Calculations on Zn4CdS5 [Imm2] with an optimally tuned hybrid (PBE-based) yield an optimally tuned short-range exact-exchange fraction of 31.3 % and a mean-square spread of the Wannier orbital chosen for optimal tuning of 2.77 Å².
Calculations on Fe2ScSi2 [Pbcm] with DFT-r2SCAN yield a formation energy per atom of -0.6 eV per atom.
With r2SCAN+rVV10, we obtain for Zn2Sn2SbP3 [C2] a volume per atom of 24 Å³/atom.
Calculations on AgRhS2O8 [C2/m] with r2SCAN+rVV10 yield a net magnetic moment μ of 0.0 μ_B/atom.